amorphous indium-gallium oxide (1:1 In:Ga), In atom (bonded to 5 O; 3.56 Å from the defect) at interstitial H (charge +1; as a hydroxyl; nearest metals In at 2.6 Å, In at 2.6 Å, In at 3.0 Å, In at 3.4 Å and In at 3.4 Å)
functional: LAK on r²SCAN geometries
remark: such values missed their lab check, which had only other elements; a learned potential made the glass
quadrupole coupling constant C_Q of ¹¹⁵In: 187 MHz

amorphous indium-gallium oxide (2:1 In:Ga), In atom (bonded to 6 O; 3.55 Å from the defect) at interstitial H (charge -1; as H on metal; nearest metals Ga at 1.6 Å, In at 2.3 Å, In at 2.9 Å, In at 3.5 Å and In at 3.6 Å)
functional: LAK on r²SCAN geometries
remark: such values missed their lab check, which had only other elements; a learned potential made the glass; usually not the lowest form at this charge; includes a lasting rearrangement of the glass; the sign means little, as η is near 1
quadrupole coupling constant C_Q of ¹¹⁵In: -194 MHz

amorphous indium-zinc oxide (2:1 In:Zn), In atom (bonded to 6 O; 3.71 Å from the defect) at an O vacancy holding one H (charge -1; as H on metal; the missing O was bonded to 4 In; nearest metals In at 2.0 Å, In at 2.2 Å, In at 2.3 Å, In at 2.6 Å and Zn at 3.5 Å)
functional: LAK on r²SCAN geometries
remark: such values missed their lab check, which had only other elements; a learned potential made the glass; it may ionize in a larger cell; metals trap two of the electrons, and in HSE06 such forms are almost never as stable as charge +1; the sign means little, as η is near 1
quadrupole coupling constant C_Q of ¹¹⁵In: 107 MHz

amorphous indium-gallium oxide (1:2 In:Ga), In atom (bonded to 6 O; 2.64 Å from the defect) at interstitial H (charge -1; as a hydroxyl; nearest metals In at 2.5 Å, In at 2.5 Å, Ga at 2.5 Å, Ga at 2.6 Å and In at 2.6 Å)
functional: LAK on r²SCAN geometries
remark: such values missed their lab check, which had only other elements; a learned potential made the glass; metals trap two of the electrons, and in HSE06 such forms are almost never as stable as charge +1
quadrupole coupling constant C_Q of ¹¹⁵In: 114 MHz

amorphous indium-gallium oxide (3:1 In:Ga), In atom (bonded to 5 O at 2.05 to 2.30 Å), defect-free, melt-quenched sample 5
functional: DFT (r2SCAN)
remark: such values missed their lab check, which had only other elements; a learned potential made the glass; the sign means little, as η is near 1
quadrupole coupling constant C_Q of ¹¹⁵In: -300 MHz
electric-field-gradient (EFG) asymmetry η: 0.92

amorphous In-Ga-Zn oxide (In:Ga:Zn = 3:2:1), In atom (bonded to 5 O; 3.42 Å from the defect) at an O vacancy (charge +2; the missing O was bonded to 1 In and 2 Ga; nearest metals Ga at 1.7 Å, In at 2.4 Å, Ga at 2.9 Å, Ga at 3.0 Å and In at 3.4 Å)
functional: HSE06 on r²SCAN geometries
remark: such values missed their lab check, which had only other elements; a learned potential made the glass; includes a lasting rearrangement of the glass
quadrupole coupling constant C_Q of ¹¹⁵In: -79 MHz

In2O3 in the amorphous phase, In atom (bonded to 5 O at 2.05 to 2.28 Å) (the higher in coupling of 2 such), defect-free, melt-quenched sample 5
functional: HSE06 on r²SCAN geometries
remark: such values missed their lab check, which had only other elements; a learned potential made the glass
quadrupole coupling constant C_Q of ¹¹⁵In: 157 MHz

amorphous indium-zinc oxide (1:2 In:Zn), In atom (neighbours O at 2.03, 2.06, 2.10, 2.17 and 2.36 Å; nearest metal Zn at 3.00 Å; 1.95 Å from the defect) at an O vacancy (charge +2; the missing O was bonded to 2 In and 2 Zn; nearest metals Zn at 1.9 Å, In at 1.9 Å, Zn at 2.0 Å, In at 2.5 Å and Zn at 3.0 Å)
functional: LAK on r²SCAN geometries
remark: such values missed their lab check, which had only other elements; a learned potential made the glass
quadrupole coupling constant C_Q of ¹¹⁵In: 253 MHz
electric-field-gradient (EFG) asymmetry η: 0.82

non-crystalline In–Ga–Zn oxide with [In]:[Ga]:[Zn] = 10:1:1, In atom (bonded to 5 O at 2.09 to 2.24 Å), defect-free, melt-quenched sample 6
functional: HSE06 on r²SCAN geometries
remark: such values missed their lab check, which had only other elements; a learned potential made the glass
quadrupole coupling constant C_Q of ¹¹⁵In: 354 MHz

non-crystalline In–Ga–Zn oxide with [In]:[Ga]:[Zn] = 3:1:1, In atom (bonded to 4 O; to 5 O without the defect; 2.57 Å from the defect) at an O vacancy holding one H (charge +1; as H on metal; the missing O was bonded to 4 In; nearest metals In at 2.1 Å, In at 2.2 Å, In at 2.6 Å, In at 2.6 Å and In at 3.7 Å)
functional: LAK on r²SCAN geometries
remark: such values missed their lab check, which had only other elements; a learned potential made the glass
quadrupole coupling constant C_Q of ¹¹⁵In: 273 MHz

non-crystalline In–Ga–Zn oxide with [In]:[Ga]:[Zn] = 2:3:1, In atom (bonded to 5 O; 3.98 Å from the defect) at an O vacancy holding two H (charge +2; as one H on metal and a hydroxyl; the missing O was bonded to 1 In and 2 Ga; nearest metals Ga at 1.8 Å, In at 2.2 Å, Ga at 2.5 Å, Ga at 3.4 Å and Ga at 3.8 Å)
functional: HSE06 on r²SCAN geometries
remark: such values missed their lab check, which had only other elements; a learned potential made the glass
quadrupole coupling constant C_Q of ¹¹⁵In: 223 MHz

amorphous In-Zn oxide (In:Zn = 5:1), In atom (bonded to 6 O; 3.12 Å from the defect) at an O vacancy (charge 0; the missing O was bonded to 1 In and 2 Zn; nearest metals Zn at 1.6 Å, Zn at 1.6 Å, In at 1.8 Å, In at 3.1 Å and In at 3.6 Å)
functional: LAK on r²SCAN geometries
remark: such values missed their lab check, which had only other elements; a learned potential made the glass
quadrupole coupling constant C_Q of ¹¹⁵In: -260 MHz

amorphous In-Ga-Zn oxide (In:Ga:Zn = 2:1:3), In atom (bonded to 6 O; 3.86 Å from the defect) at interstitial H (charge -1; as a hydroxyl; nearest metals In at 2.5 Å, In at 2.5 Å, Zn at 2.9 Å, In at 2.9 Å and Zn at 3.0 Å)
functional: HSE06 on r²SCAN geometries
remark: such values missed their lab check, which had only other elements; a learned potential made the glass; metals trap two of the electrons, and in HSE06 such forms are almost never as stable as charge +1; includes a lasting rearrangement of the glass
quadrupole coupling constant C_Q of ¹¹⁵In: 152 MHz

amorphous In-Ga-Zn oxide (In:Ga:Zn = 4:1:1), In atom (bonded to 5 O and 1 H; to 5 O without the defect; 2.29 Å from the defect) at an O vacancy holding one H (charge -1; as H on metal; the missing O was bonded to 3 In; nearest metals In at 2.0 Å, In at 2.1 Å, In at 2.3 Å, In at 3.1 Å and In at 3.3 Å)
functional: HSE06 on r²SCAN geometries
remark: such values missed their lab check, which had only other elements; a learned potential made the glass; metals trap two of the electrons, and in HSE06 such forms are almost never as stable as charge +1; includes a lasting rearrangement of the glass
quadrupole coupling constant C_Q of ¹¹⁵In: 234 MHz